{"formula": "Zr4ZnGa", "sg": "I422, no. 97", "xc": "r²SCAN", "zirconium 4d occupation number per atom": 3.1, "occupied Zr 4d band centre relative to EF [eV]": -1.19, "zinc 3d occupation number per atom": 9.9, "occupied Zn 3d band centre relative to EF [eV]": -7.27, "gallium 4s occupation number per atom": 1.2, "occupied Ga 4s band centre relative to EF [eV]": -6.73}
{"formula": "Cs4Na2BiSb", "sg": "P-6m2, no. 187", "xc": "r²SCAN+rVV10", "cesium 5p occupation number per atom": 6.0, "occupied Cs 5p band center relative to the valence band maximum [eV]": -9.64, "bismuth 6s occupation number per atom": 1.8, "occupied Bi 6s band center relative to the valence band maximum [eV]": -8.89, "bismuth 6p occupation number per atom": 4.7, "occupied Bi 6p band center relative to the valence band maximum [eV]": -0.34}
{"formula": "ScNiCuSi2", "sg": "I-4m2, no. 119", "xc": "r²SCAN", "scandium 3d occupation number per atom": 1.9, "occupied Sc 3d band centre relative to EF [eV]": -2.19, "nickel 3d occupation number per atom": 8.9, "occupied Ni 3d band centre relative to EF [eV]": -2.24, "copper 3d occupation number per atom": 9.7, "occupied Cu 3d band centre relative to EF [eV]": -4.06}
{"formula": "ScV6Sn6", "sg": "P6/mmm", "xc": "r²SCAN", "scandium 3d occupation number per atom": 2.0, "occupied Sc 3d band centre relative to EF [eV]": -1.67, "vanadium 3d occupation number per atom": 4.0, "occupied V 3d band centre relative to EF [eV]": -1.53, "tin 5s occupation number per atom": 1.4, "occupied Sn 5s band centre relative to EF [eV]": -7.79}
{"formula": "Gd3PdAl3Ge2", "sg": "P-62m", "xc": "r²SCAN", "aluminum 3p occupation number per atom": 2.1, "occupied Al 3p band centre relative to EF [eV]": -3.39, "germanium 4s occupation number per atom": 1.3, "occupied Ge 4s band centre relative to EF [eV]": -9.06, "germanium 4p occupation number per atom": 2.9, "occupied Ge 4p band centre relative to EF [eV]": -2.95}
{"formula": "Cu3Ga3Te4Se2", "sg": "Cc, no. 9", "xc": "r²SCAN+rVV10", "copper 3d occupation number per atom": 9.8, "occupied Cu 3d band center relative to the valence band maximum [eV]": -2.30, "gallium 4s occupation number per atom": 1.1, "occupied Ga 4s band center relative to the valence band maximum [eV]": -7.61, "gallium 4p occupation number per atom": 1.8, "tellurium 5s occupation number per atom": 1.7}
{"formula": "LiYPt2Ge2", "sg": "P-3m1, no. 164", "xc": "r²SCAN", "germanium 4p occupation number per atom": 3.0, "occupied Ge 4p band centre relative to EF [eV]": -3.61}
{"formula": "CoNiSn6", "sg": "C2/m", "xc": "r²SCAN", "cobalt 3d occupation number per atom": 8.1, "occupied Co 3d band centre relative to EF [eV]": -1.55, "nickel 3d occupation number per atom": 8.9, "occupied Ni 3d band centre relative to EF [eV]": -2.20, "tin 5s occupation number per atom": 1.5, "occupied Sn 5s band centre relative to EF [eV]": -7.50}